- orthorhombic NbVNi intermetallic in Amm2, Zr_{V} (site 1 of 3), 1 of 12 replaced: r2SCAN substitution energy 1.6 eV
- cubic Ti6Pt7Al16 intermetallic in Fm-3m, Pd_{Pt} (site 1 of 2), 1 of 7 replaced: HSE06 substitution energy 0.8 eV
- tetragonal MgSn3 intermetallic in I4/mmm, Ga_{Sn} (site 2 of 2), 1 of 24 replaced: LDA (remark: doubtful: it includes the strain energy of another functional's geometry) substitution energy -0.1 eV
- cubic NbPtCu4 intermetallic in F-43m, Au_{Cu}, 1 of 16 replaced: PBEsol substitution energy 0.5 eV
- tetragonal ScRuGa5 intermetallic in P4/mmm, Hf_{Sc}, 1 of 4 replaced: HSE06 substitution energy 0.4 eV
- rhombohedral Bi2Se3, S_{Se} (6-fold site), 1 of 21 replaced: HSE06+D3(BJ) substitution energy -0.1 eV
- hexagonal Ta2N in P-31m, W_{Ta}, 1 of 18 replaced: vdW-DF3-opt2 (remark: doubtful: it includes the strain energy of another functional's geometry) substitution energy 1.3 eV
- Heusler MgNi2In in Fm-3m, Pb_{Mg}, 1 of 8 replaced: LDA (remark: doubtful: it includes the strain energy of another functional's geometry) substitution energy 1.6 eV